First-principles data

formula & space group & method & result \\
\hline
PtS$_{2}$ & Fd$\bar{3}$m & r2SCAN+rVV10, without spin-orbit coupling, at 300 K & electron density-of-states effective mass 2.28 m₀; DOS effective mass m$_{d}$* for holes 12.76 m₀ \\
NiMnIn2O6 & P21/c & r2SCAN+U & electron density-of-states effective mass 1.55 m₀; DOS effective mass m$_{d}$* for holes 1.46 m₀; closest approach in energy of the next band to the lowest conduction band in the vicinity of the CBM 0.18 eV; electron effective mass in the lightest direction 1.04 m₀; heaviest principal electron mass 3.14 m₀; magnitude of the exchange splitting of the conduction band edge 0.48 eV \\
Ca$_{2}$InGa$_{2}$GeSi$_{2}$O$_{12}$F & P2$_{1}$/m & DFT-r2SCAN & electron density-of-states effective mass 0.43 m₀; DOS effective mass m$_{d}$* for holes 5.80 m₀; closest approach in energy of the next band to the lowest conduction band in the vicinity of the CBM 1.59 eV; electron effective mass in the lightest direction 0.39 m₀; heaviest principal electron mass 0.50 m₀; magnitude of the exchange splitting of the conduction band edge 0.00 eV \\
Cd$_{2}$ZnS$_{3}$ & Imm2 & DFT-r2SCAN & electron density-of-states effective mass 0.17 m₀; DOS effective mass m$_{d}$* for holes 1.23 m₀; closest approach in energy of the next band to the lowest conduction band in the vicinity of the CBM 2.58 eV; electron effective mass in the lightest direction 0.17 m₀; heaviest principal electron mass 0.18 m₀; magnitude of the exchange splitting of the conduction band edge 0.00 eV \\
Zn2BeSe2Br2 & P-4m2 & a calculation of effective masses (r2SCAN on HSE06's structure, without spin-orbit coupling) & electron density-of-states effective mass 0.25 m₀; DOS effective mass m$_{d}$* for holes 3.31 m₀; ⟨m$_{h}$*⟩ 1.15 m₀; closest approach in energy of the next band to the lowest conduction band in the vicinity of the CBM 0.80 eV; electron effective mass in the lightest direction 0.25 m₀; heaviest principal electron mass 0.29 m₀ \\
Be$_{2}$Ni$_{3}$O$_{8}$ & R$\bar{3}$m & r2SCAN+U+rVV10, without spin-orbit coupling, at 300 K & electron density-of-states effective mass 2.43 m₀; DOS effective mass m$_{d}$* for holes 19.97 m₀ \\
Ga$_{2}$(SeO$_{4}$)$_{3}$ & R$\bar{3}$ & a calculation of effective masses (r2SCAN on HSE06's structure, without spin-orbit coupling) & electron density-of-states effective mass 0.51 m₀; DOS effective mass m$_{d}$* for holes 18.43 m₀; ⟨m$_{h}$*⟩ 12.60 m₀; closest approach in energy of the next band to the lowest conduction band in the vicinity of the CBM 1.80 eV; electron effective mass in the lightest direction 0.51 m₀; heaviest principal electron mass 0.52 m₀ \\
Ge$_{2}$ON$_{2}$ & Cmc2$_{1}$ & a calculation of effective masses (r2SCAN on HSE06's structure, without spin-orbit coupling) & electron density-of-states effective mass 0.32 m₀; DOS effective mass m$_{d}$* for holes 4.07 m₀; ⟨m$_{h}$*⟩ 2.66 m₀; closest approach in energy of the next band to the lowest conduction band in the vicinity of the CBM 2.01 eV; electron effective mass in the lightest direction 0.29 m₀; heaviest principal electron mass 0.35 m₀ \\
Li$_{2}$GeSiO$_{2}$N$_{2}$ & Pmn2$_{1}$ & a calculation of effective masses (r2SCAN on HSE06's structure, without spin-orbit coupling) & electron density-of-states effective mass 0.44 m₀; DOS effective mass m$_{d}$* for holes 3.74 m₀; ⟨m$_{h}$*⟩ 1.34 m₀; closest approach in energy of the next band to the lowest conduction band in the vicinity of the CBM 1.41 eV; electron effective mass in the lightest direction 0.35 m₀; heaviest principal electron mass 0.53 m₀ \\
Li$_{2}$AuPO$_{4}$ & Pmn2$_{1}$ & a calculation of effective masses (r2SCAN on HSE06's structure, without spin-orbit coupling) & electron density-of-states effective mass 0.74 m₀; DOS effective mass m$_{d}$* for holes 3.84 m₀; ⟨m$_{h}$*⟩ 1.72 m₀; closest approach in energy of the next band to the lowest conduction band in the vicinity of the CBM 1.36 eV; electron effective mass in the lightest direction 0.26 m₀; heaviest principal electron mass 1.25 m₀ \\
tetragonal Sr$_{2}$MgTeO$_{6}$ & - & DFT-r2SCAN & electron density-of-states effective mass 0.44 m₀; DOS effective mass m$_{d}$* for holes 7.02 m₀; closest approach in energy of the next band to the lowest conduction band in the vicinity of the CBM 2.62 eV; electron effective mass in the lightest direction 0.42 m₀; heaviest principal electron mass 0.47 m₀; magnitude of the exchange splitting of the conduction band edge 0.00 eV \\
ZnSnO$_{2}$ & Cmc2$_{1}$ & r2SCAN+rVV10, without spin-orbit coupling, at 300 K & electron density-of-states effective mass 0.85 m₀; DOS effective mass m$_{d}$* for holes 1.62 m₀ \\